First-principles data

Within r2SCAN meta-GGA, AgZn2GaO4 (I-42m, #121) is found to have a bulk modulus of 136 GPa.
Within r2SCAN meta-GGA, BaBi2Nb2O9 (Cmc21, #36) is found to have a magnetic moment of 0.00 μB per atom.
Within r2SCAN meta-GGA, BaLaAuS3 (Cmcm, #63) is found to have a G-modulus of 21 GPa and an E-modulus of 54 GPa.
Within r2SCAN meta-GGA, the (11-1) face of Tb2Ir2Sn (C2/c, #15) is found to have a workfunction of 3.56 eV.